Q: What does MACE-MPA-0 (machine-learned potential) give for tetragonal Ba$_{2}$ZrTaO$_{6}$ (space group P4/mmm) (uniaxially strained by +1% along [100])?
A: The V/N is 14.8 Å³/atom.